Simulation summary

| formula | case | theory | remark | ²H quadrupolar coupling constant (C_Q) [MHz] | quadrupolar asymmetry |
|---|---|---|---|---|---|
| a-InGaZnO4 (cooling rate 3 K/ps) | H atom (neighbours Zn at 1.65 Å (which has 4 O), Zn at 1.82 Å (5 O); nearest O at 2.73 and 2.73 Å) at interstitial H (charge -1; as H on metal; nearest metals Zn at 1.6 Å, Zn at 1.8 Å, Ga at 3.0 Å, Zn at 3.4 Å and Zn at 3.4 Å) | r²SCAN | such values missed their lab check, which had only other elements; a learned potential made the glass; usually not the lowest form at this charge; includes a lasting rearrangement of the glass | 0.041 | 0.73 |